Compound  Symmetry  System  Theory  Result
MgSc5Zn4  P4/mmm  (110) surface, 9.3 Å film  HSE06 hybrid DFT  N(E) within ~0.2 eV of EF 0.821 states/eV per atom
Sr2BiF2  -  (101) film, about 8 Å thick (on the ordered crystal's own axes)  r2SCAN meta-GGA  N(E) within ~0.2 eV of EF 0.242 states/eV per atom
Hf3N  R-3c  (11-20) face, 11.0 Å thick  DFT-LDA  N(E) within ~0.2 eV of EF 0.821 states/eV per atom
RhPt  I4_1/amd  (110) face, 5.4 Å thick  DFT (PBEsol)  N(E) within ~0.2 eV of EF 2.055 states/eV per atom
Mn2Ga2Si  -  (0001) film, about 10 Å thick (on the ordered crystal's own axes), with Al for the outermost Ga  DFT-LDA  N(E) within ~0.2 eV of EF 0.593 states/eV per atom; spin polarisation of the electronic states near the Fermi level 21.26 %; max. atomic spin moment ms 3.088 μB
CoNiCu3Al5  P4mm  (110) surface, 4.1 Å film  HSEsol  N(E) within ~0.2 eV of EF 0.315 states/eV per atom; max. atomic spin moment ms 1.727 μB
NiSeS  R-3m  sheet, 1 layer  DFT-LDA  N(E) within ~0.2 eV of EF 0.428 states/eV per atom
La3Pt2NiZnSn2  Amm2  (010) surface, 6.5 Å film  r²SCAN+rVV10  N(E) within ~0.2 eV of EF 0.646 states/eV per atom